Simulation summary

With HSE06, we obtain for a P substitutional on N (next to 3 Sc and 3 Ti) in Sc$_{2}$Ti$_{2}$N$_{3}$ (space group P$\bar{1}$) (1 in 15) a density of states within about 0.4 eV of the Fermi energy of 0.295 states/eV per atom.